scalar-relativistic PBE0 predicts that an isolated Fe⁰–In⁰ atom pair (lowest electronic state found, relative to the separate atoms) (remark: not checked against measurements) has a two-body interaction energy at 1.3 Å separation of 42.99 eV, a two-body interaction energy at 1.4 Å separation of 27.93 eV, a two-body interaction energy at 1.5 Å separation of 18.07 eV, a two-body interaction energy at 1.6 Å separation of 11.61 eV, a two-body interaction energy at 1.8 Å separation of 4.469 eV and a two-body interaction energy at 2 Å separation of 1.024 eV. transition-state theory with Eckart tunneling on CCSD(T)//ωB97X-D3(BJ) gives the vapor-phase conversion of MoOF4 and SiH2Cl2 into MoH(O)F3 and SiHCl2F by exchange of ligands (remark: not checked against measurements; its basis overbinds saddles with such heavy atoms, so the barrier is probably too low) a log₁₀ of the rate coefficient in cm³ molecule⁻¹ s⁻¹ at 100 °C in the high-pressure limit of -24.6, a log₁₀ of the rate coefficient in cm³ molecule⁻¹ s⁻¹ at 200 °C in the high-pressure limit of -22.5, a log₁₀ of the rate coefficient in cm³ molecule⁻¹ s⁻¹ at 300 °C in the high-pressure limit of -21.1 and a log₁₀ of the rate coefficient in cm³ molecule⁻¹ s⁻¹ at 400 °C in the high-pressure limit of -20.2.